[HISS] Si3≡C• dangling bond near the Al2O3/4H-SiC(0001) interface, 1.0 Å into the 4H-SiC from interface 2, the C face, (000-1), of 4H-SiC against Al2O3, total charge +1, reaction: among the atoms of C-H + H in a bond of the channel, a step that breaks C-Si, C-H and Si-H and forms C-H, C-Si and O-Al (remark: one path at one site in one model; a more direct path may be much lower; the same calculation in HSE06 missed its lab check): energy of the transition state relative to the neutral dangling bond alone, H2 in the gas and a hole at the valence edge of 4H-SiC = -1.23 eV